Calculated properties

Calculations on Ba2MnTeO6 in Fm-3m with PBE0 (remark: not the ground state; without LO-TO splitting) yield a highest optical phonon frequency at Γ of 718 cm-1.
Calculations on Ag2GeSn in P4/mmm with DFT (r2SCAN) yield a product of resistivity and electron mean free path along the c direction of 11.76 10⁻¹⁶ Ω m².
With HSE06+D3(BJ), we obtain for Pt2HfS2Se4 in Cm a calculated min. direct gap of 1.533 eV.
With DFT (r2SCAN), we obtain for Cs2H2FCl3 in Fmm2 (+2.4% uniaxial strain along [100]) (remark: without LO-TO splitting) a highest optical phonon frequency at Γ of 2835 cm-1.
With DFT (r2SCAN), we obtain for GaRh2LaGe in I4mm a phonon-induced electrical resistivity parallel to the basal plane at 300 K of 43.56 uOhm cm, a phonon-induced electrical resistivity in the c direction at 300 K of 14.34 uOhm cm, a λe-ph of 0.476 and a 300 K electron mean free path of 6.885 nm.
With evGW@r2SCAN, we obtain for CdZn2BeTe4 in P-42m a calculated energy gap of 2.7 eV.
Calculations on Cd2Mg4TeSe5 in P1 (+2% uniaxial strain along [001]) with DFT (r2SCAN) yield a minimum optical phonon frequency ω_min at the Γ point (imaginary modes negative) of 42.58 cm-1, a mean high-frequency relative permittivity of 5.006 and a zero-frequency electronic refractive index (directional average) of 2.237.
Calculations on BiMgO3 in R-3 (+1% biaxial strain in the (10-10) plane) with hybrid DFT (HSE06) (remark: without LO-TO splitting) yield a highest optical phonon frequency at Γ of 610 cm-1.
Calculations on Pb5Se4Te in C2/m (-0.75% uniaxial strain along [001]) with SevenNet-0 (machine-learned potential) (remark: without LO-TO splitting) yield a highest optical phonon frequency at Γ of 124 cm-1.
In experiments on MgGeO3 (ilmenite, R-3), the bulk modulus is 195 GPa (diamond-anvil powder XRD). With DFT (PBEsol), we obtain for MgGeO3 in R32 an incompressibility of 183 GPa.
With DFT (r2SCAN), we obtain for BiIn2SbS6 in Pmn21 (remark: without LO-TO splitting) a highest optical phonon frequency at Γ of 323 cm-1.
Calculations on Zn2Cu2SrBa in P-3m1 with PET-OMAD-S (machine-learned potential) yield a V/N of 24 Å^3/atom.
With DFT (PBEsol), we obtain for Ni3Co in I4/mmm a formation enthalpy of 0.0 eV/atom.
Calculations on AuAg2Ti in I4/mmm with DFT (r2SCAN) (remark: doubtful: it relaxed to a cell whose proportions differ from the given one's by over 8%) yield a DOS near EF (about ±0.2 eV) of 0.709 states/eV per atom, an avg. Fermi velocity vF of 3.469 10⁵ m/s, a degree of spin polarisation around EF of 52.56 %, a G_Hill of 37.05 GPa, a modulus of elasticity (Hill average) of 100.3 GPa and an elastic stiffness c11 of 160.7 GPa.
With DD-RSH-CAM, we obtain for cubic magnesium hexafluorozirconate a calculated energy gap of 14.1 eV.
Calculations on VRbCl3 in P63/mmc with mBEEF (remark: not the ground state) yield a net spin moment of 0.6 μ_B/atom.
With DFT (PBEsol), we obtain for InScYb2O in P4/mmm a formation enthalpy of -1.5 eV/atom.
With HSE06+BSE, we obtain for AlB2N3 in P3m1 (at 3 GPa) an index of refraction n at a wavelength of 589 nm accounting for electron-hole attraction of 2.203.
Calculations on PtRh2Ga in Cmmm with DFT-LDA yield a DOS near EF (about ±0.2 eV) of 0.787 states/eV per atom and an avg. Fermi velocity vF of 4.612 10⁵ m/s.
Calculations on Ge3Si2C in P3m1 (+1% biaxial strain in the (10-10) plane, other dimensions held) with DFT (PBEsol) yield a minimum optical phonon frequency ω_min at the Γ point (imaginary modes negative) of 70.93 cm-1.
Calculations on PdPtNi2Ge2 in P4mm with MS-B86bl yield a calculated energy gap of 0.0 eV.
Calculations on Cd2Hg2Se3Te in Pm (+0.75% biaxial strain in the (100) plane) with DFT-LDA yield a calculated energy gap of 0.0 eV.
Calculations on indium antimonate in I41/amd with hybrid DFT (HSE06) yield a calculated energy gap of 2.6 eV.
With DFT (r2SCAN), we obtain for Al3Ru4Zr in P4/mmm a DOS near EF (about ±0.2 eV) of 0.695 states/eV per atom.